First-principles data

formula; symmetry; system; method; remark; result
4H-SiC; P63mc; Mg on Si's site next to P on C's site, 4H polytype, charge 0, spin 1/2, on the quasi-cubic site of C and the quasi-cubic site of Si, about Cs symmetry, nucleus: C with 3 Si at 1.85 to 1.88 Å and 1 Mg at 2.13 Å, with the most spin; HSE06; -; "principal ¹³C hyperfine coupling constant of smallest magnitude -1.43 MHz; intermediate-magnitude principal value of the ¹³C hyperfine tensor -1.71 MHz; largest-magnitude principal value of the ¹³C hyperfine tensor 155 MHz; core contribution to A_iso(¹³C) -60.7 MHz"
clean Ir(111) surface; -; Co atom (bonded to N and 3 C) of intact adsorbed Co(CO)3(NO), θ = 0.98 nm⁻²; r2SCAN+rVV10; at best metastable, as a reacted form is lower; "bond length d(Co-N) 1.62 angstrom; shortest Co–C bond 2.03 angstrom; largest bond length d(Co–C) 2.05 angstrom; height relative to the topmost heavy atom of the surface before adsorption 2.2 angstrom"
bilayer of WSSe (S-W-Se from the bottom) on WSSe (Se-W-S from the bottom) sliding from AbA BcB to AbA CaC stacking; -; compressed along the stacking direction at 8 GPa, stacking written bottom first, anions in caps; r2SCAN+rVV10; not checked against measurements; "max. interlayer shear stress 1681 MPa; 2D elastic stiffness c11 (single layer) 145.4 N/m; 2D elastic stiffness c12 (single layer) 30.0 N/m"
reaction 1/2 [CoCl2]2(g) + 3 SiH3CH3(g) → CoSi2(s) + SiCl2(g) + 9/2 H2(g) + 3 CH3(g); -; -; r2SCAN+rVV10//rev-vdW-DF2; this method missed its lab check, putting depositions too far uphill; "electronic energy of reaction 4.52 eV; Gibbs free energy of reaction at 200 °C and 1 bar partial pressure of each gas 1.20 eV; Gibbs free energy of reaction at 300 °C and 1 bar partial pressure of each gas 0.61 eV; Gibbs free energy of reaction at 400 °C and 1 bar partial pressure of each gas 0.02 eV"
Ti-doped monoclinic HfO2 (P21/c) with 6.25% of cation sites substituted; -; epitaxially strained to the (001) plane of the polar phase at +2% biaxial strain, in its own lowest-energy orientation, single Hf30Ti2O64 SQS; r²SCAN; not checked against measurements; energy above the polar Pca2_1 film -92.4 meV per formula unit
unsupported (111) nanosheet comprising 6 cationic layers of m-HfO2 (P21/c); -; bare slab, 2 Y_Hf + 1 V_O per 49 Å² cell, Y in the middle layers; one-shot HSE06 on r2SCAN+rVV10 orbitals and geometries; "not checked against measurements; the k-mesh can miss a band edge"; "IP (surface with the higher vacuum level) 7.92 eV; ionisation energy I measured to the lower of the slab's two vacuum levels 7.68 eV; electron affinity (EA) at the higher-vacuum-level face 2.73 eV; electron affinity of the surface with the lower vacuum level 2.49 eV; computed bandgap energy (counting any surface states) 5.19 eV"
ScAl; Pm-3m; anti-site disordering, order parameter η = 0.00 (η = 1 ordered, η = 0 random), parallel initial spins, ions fixed, isotropic average, Mott two-current model (channel conductivities added); LDA + Kubo-Greenwood on PBEsol geometries; "not checked against measurements; spin mixing could raise it; the lattice partly rebuilt itself on relaxing; a cell changed shape, which a film might not allow; relaxed without spin"; residual resistivity ρ0 169 μΩ cm
surface reaction Al(CH3)3Br* + ZrBr3* → Al(CH3)2Br* + Zr(CH3)Br3* on Al-terminated D0_23-ZrAl3(110); -; -; harmonic transition-state theory on r2SCAN+rVV10//rev-vdW-DF2; "the same calculation in rev-vdW-DF2 missed its lab check on barriers; the saddle is only one stage's, and another may be higher; DFT didn't follow the whole path"; "log10 of the forward rate constant in site⁻¹ s⁻¹ at 200 °C and unit coverages 9.8; log10 of the forward rate constant in site⁻¹ s⁻¹ at 300 °C and unit coverages 10.1; log10 of the forward rate constant in site⁻¹ s⁻¹ at 400 °C and unit coverages 10.2; log10 of the reverse reaction rate per site in s⁻¹ at unit coverages and 300 °C 1.1"